DFT results

| Formula | Symmetry | Case | Functional | Remark | Result |
|---|---|---|---|---|---|
| Mn-for-Si substitution at the coincidence interface of O-terminated α-quartz SiO2(0001) on tetragonal MoSi2(110) | - | A = 1.59 nm² per solute, coincidence lattice of 9:7 surface meshes, azimuthal rotation 19°, SiO2 strained by 4.4% and 4% | DFT-PBEsol | the same calculation in r2SCAN missed its lab check; an idealized interface, with no sites tried inside the SiO2; the partner has distorted; the fracture surfaces are metastable; a lower, rearranged form isn't counted; the conductor would break within itself first; the bare oxygen-rich face may have a lower form | Rice-Wang change in work of separation per solute atom, solute on the MoSi2 fracture surface (negative if embrittling) -0.15 eV |
| cubic OsAl | No. 221 | Pt atom occupying an Al lattice site (PtAl) | DFT-r2SCAN | - | Bader charge on Pt -0.50 e; Pt magnetic moment 0 μB; trace of the relaxation volume tensor 3.5 Å^3; d_min(Pt-Os) 2.62 Å; d_min(Pt-Al) 3.00 Å |
| polar orthorhombic HfO2 | No. 29 | Y atom occupying a Hf lattice site next to a C atom occupying an O lattice site (YHf–CO), charge state -1, 4-fold coordinated O site, C1 symmetry | HSE06 at r2SCAN's lattice | - | C–O bond length at the defect 1.581 Å |
| GaN | - | Mg atom occupying a Ga lattice site next to a F atom occupying a N lattice site (MgGa–FN), charge 0, spin 1/2, about C1 symmetry, nucleus: N with 4 Ga at 1.94 to 1.96 Å, 1.96 Å from the atom with the most spin | r2SCAN on HSE06 geometries | this charge is never the stable one | quadrupolar coupling constant CQ for nitrogen-14 -0.09 MHz; ∫(ρ↑ − ρ↓) dV over the atom's Voronoi cell 0.065 electrons |
| reaction Ir(MeCp)(chd)* → Ir(cyclo[C(CH2)CHCHCHCH])(chd)* + H* on Ir(211) precovered with 7.7 O per nm² | - | 1.82 nm² cell, chd: 1,3-cyclohexadiene | RPBE//rev-vdW-DF2 | an adsorbate's ring lies on the surface, and has nearly left its metal; an adsorbed state may be short-lived; the reactant is unbound in this method, so this means little | ETS − EIS, with the adsorbed reactant as initial state 1.63 eV |
| Si-O hydrolysis in Si(NH2)2(OH)-OSiH3 (SiON cluster model, aqueous, NH3-assisted) | - | plus 3 explicit H2O, etchant conc. 1 M, proceeding associatively | ωB97M-V/C-PCM//B3LYP-D4 | this method missed its lab check | G_rel of the 3rd intermediate (adduct, T = 25 °C, zero at isolated reactants) 4.7 kJ/mol; free energy of TS4 (2 hydrogen transfers) relative to the isolated reactants at 25 °C 39.6 kJ/mol; ΔG(INT4) vs. separated reactants (adduct, 25 °C) 24.6 kJ/mol; Gibbs energy of the fifth transition state relative to the separated reactants (Si-O forms, 25 °C) 72.7 kJ/mol; Gibbs free energy of the fifth intermediate (adduct) relative to the separated reactants at 25 °C -5.8 kJ/mol; free energy of the sixth transition state (Si-O bond breaking) relative to the isolated reactants at 25 °C 62.0 kJ/mol |
| InGaZnO4 (amorphous, surface OH: 6.9 nm⁻²) | - | band of the bend of OH bonded to Ga and In (mixed with the bend of OH bonded to two Zn; the 3rd highest in wavenumber of 3 such; one mode per cell) at the reacting site before the step O-H* + O-AlMe2* → (O)2AlMe* + CH4 (earlier: AlMe3 monomer binds at O-H and loses Me as CH4), computational cell 1.2 nm² in area | rev-vdW-DF2 | not checked against measurements; one small patch, and a learned potential made the glass | IR intensity per cell with the field normal to the surface 0.0 km/mol |
| BN | F-43m | S on N's site next to a vacancy of B, charge +1, spin 1/2, about Cs symmetry, nucleus: S with 3 B at 1.88 to 1.89 Å, part of the defect, 2.37 Å from the atom with the most spin | r2SCAN on HSE06 geometries | may be spin-contaminated | CQ(³³S) -14.5 MHz; ∫(ρ↑ − ρ↓) dV over the atom's Voronoi cell 0.052 electrons |
| HfN | Fm-3m | free-standing 0.48 nm thick (110) film, 3 atomic layers, 300 K, current along [1-10] | DFT-r2SCAN | not checked against measurements; magnetic here, unlike the bulk, perhaps spuriously | ballistic conductance per unit width G/W 5.48 G₀/nm; ballistic Landauer conductance per cross-sectional area G/A 0.888 ×10¹⁵ S/m²; per-area ballistic conductance ratio (G/A)/(G/A)_bulk 0.769; conductivity relative to bulk at the same constant relaxation time 0.431; G↑/(G↑ + G↓) in the ballistic limit (↑ = majority spin) 67 % |
| aqueous Si(OH)3-Ge(GeH3)3 + HF reaction (Si–Ge cleavage, SiGe cluster model) | - | plus 3 explicit H2O, etchant conc. 1 M, proceeding associatively | r2SCAN-D4/SMD//B3LYP-D4 | this method missed its lab check; ωB97M-V's barriers for Ge and SiGe are far above those from measured etch rates | overall free-energy barrier ΔG‡ (25 °C, largest climb from the reactants or any earlier minimum) 42.8 kJ/mol; base-10 logarithm of the per-bond Eyring rate in s⁻¹ at 25 °C and an etchant concentration of 1 mol L⁻¹ 5.3 |
| amorphous Ga-Zn-O (Ga:Zn = 2:1) containing one interstitial O2 molecule | - | - | HSE06 (relaxed in HSE06) | a learned potential made the glass; not checked against measurements, and a related check on crystals missed | SD of ε(0/-2) over sites next to voids 0.32 eV; SD of ε(0/-1) over sites next to voids 0.44 eV; SD of ε(-1/-2) over sites next to voids 0.32 eV |
| A-La2O3 | - | Si atom occupying a La lattice site (SiLa), overall spin moment 1 μB when the defect charge is 0, 0 μB when it is -1, metastable arrangement when it is 0 | HISS | one charge is never the lowest (negative U); such values missed their lab check | Eem for electron capture at q = 0 (vertical, if radiative) 0.20 eV; Franck-Condon photoionization energy for electron release from charge -1 3.10 eV |
| TiSi2 | Cmcm | free-standing 1.07 nm thick (001) film, 6 atomic layers, 300 K, current along [100] | RPBE on rescaled r2SCAN geometries | not checked against measurements | width-normalized ballistic conductance at ΔEF = -0.2 eV 6.69 G₀/nm; width-normalized ballistic conductance at ΔEF = -0.1 eV 6.08 G₀/nm; width-normalized ballistic conductance at ΔEF = +0.1 eV 4.53 G₀/nm; width-normalized ballistic conductance at ΔEF = +0.2 eV 4.42 G₀/nm |
| trigonal W2C | No. 162 | Pd atom occupying a W lattice site (PdW) | optB86b-vdW on r2SCAN geometries | not checked against measurements | solution energy of Pd relative to bulk Pd and bulk W 1.15 eV |
| clean zincblende ZnS(110) | - | etch step CH2F2(g) → CH2F (on 1 S) + F (on 1 Zn) (CH2F2 breaking its C-F bond), periodic surface cell, 1.22 nm² in area | RPBE//r2SCAN+rVV10 | not checked against measurements | initial-state adsorption energy E_ads (negative values indicate binding) 0.10 eV; reaction energy with the separated reactants as the zero of energy 0.59 eV |
| diamond cubic Si | Fd-3m | Au on Si's site next to Ge on Si's site, charge 0, spin 3/2, about C3v symmetry, nucleus: Si with 4 Si at 2.36 Å, 5.94 Å from the atom with the most spin, mean of 6 alike | PBEsol on HSE06 geometries | the ground state is unsure | ∫(ρ↑ − ρ↓) dV over the atom's Voronoi cell 0.034 electrons |
| C dangling bond (backed by three Si, a C adatom over a second-layer C) with added H near the interface of nitrided SiO2 on the polar faces of 4H-SiC | - | 0.4 Å inside the nitrided a-SiO2 layer from interface 1, the (0001) Si face of 4H-SiC | DFT-HSE06 | one site in one model; a lower structure may be missing; a nearby site is lower; a lower state of another sort isn't counted; this method missed its lab check | energy released on capture of an isolated hydrogen atom from vacuum (EF − EV = 0 in 4H-SiC) 2.38 eV |
| 4H-SiC | P63mc | B on Si's site next to Be on Si's site, 4H polytype, charge -1, C1 symmetry, local vibrational mode: the 3rd highest of 3, mostly of atoms other than the defect's B and Be, in a phonon gap | DFT-r2SCAN | - | kinetic energy fraction of the mode localized on the larger contributor of the 2 C neighbors at 1.80 Å from the defect Be 0.32; mode KE fraction on one C (1.79 Å from defect Be) 0.14; kinetic energy fraction of the mode localized on the smaller contributor of the 2 C neighbors at 1.80 Å from the defect Be 0.14; fraction of the mode's kinetic energy localized on the defect's Be atom 0.03 |
| GaMe3 adsorbed on α-cristobalite SiO2(101) with 4.9 Cl per nm² | - | molecular adsorption, coverage 0.61 nm⁻² | RPBE-D3//r2SCAN+rVV10 | not checked against measurements; at best metastable, as a reacted form is lower in r2SCAN+rVV10 | energy of adsorption, negative when adsorption is favorable -0.30 eV |
| non-crystalline In-Ga oxide of metal composition In:Ga = 3:1 | - | O atom (bonded to 4 In; to 3 In without the defect; 3.54 Å from the defect) at an O vacancy with one H 3.6 Å away (charge -1; as H on metal; the missing O was bonded to 3 In and 1 Ga; the metals nearest to the vacant site are Ga at 1.3 Å, In at 1.7 Å, In at 2.6 Å, In at 2.6 Å and In at 3.7 Å) | DFT-r2SCAN | such values missed their lab check; a learned potential made the glass; metals trap two of the electrons, and in HSE06 such forms are almost never as stable as charge +1 | electric quadrupole coupling constant C_Q of the O-17 nucleus -2.54 MHz; asymmetry parameter η of the electric field gradient tensor 0.55 |
| a-In–Ga–Zn–O with cation ratio In:Ga:Zn = 2:1:3 | - | O atom (bonded to 1 In and 2 Zn; 3.71 Å from the defect) at interstitial H (charge -1; as a hydroxyl; nearest metals Zn at 2.4 Å, Ga at 2.4 Å, Zn at 2.4 Å, Zn at 2.7 Å and Ga at 3.1 Å) | HSE06 on r2SCAN geometries | such values missed their lab check; a learned potential made the glass; it may ionize in a larger cell; metals trap two of the electrons, and in HSE06 such forms are almost never as stable as charge +1 | electric quadrupole coupling constant C_Q of the O-17 nucleus 5.45 MHz |
| an intermediate of the gas-phase protolysis Ru(CH3)Cp(CO)2 + CH3CH2OH → Ru(CH3CH2O)Cp(CO)2 + CH4 | - | singlet, in which the incoming O or N is bound to a CO's carbon, off the path | PBE0-D3(BJ)//ωB97X-D3(BJ) | not checked against measurements | enthalpy relative to the separated reactants at 298 K 43.9 kJ/mol |
| one W interstitial in carbon-doped oxide (SiCOH) with one in four bridges being CH2 | - | charge state q = +2, lowest-energy site per supercell, averaged over supercells | DFT-r2SCAN | the glass is a bond-switching model | Bader charge of W 1.77 e; M_tot 2.7 μB |
| reaction of WBr3I2 with HI to form WBr2I3 and HBr in the gas phase | - | - | ωB97X-D3(BJ) | - | ΔrS(298 K, 1 bar) 4.2 J/(mol K); ZPE contribution to the enthalpy of reaction 1.3 kJ/mol |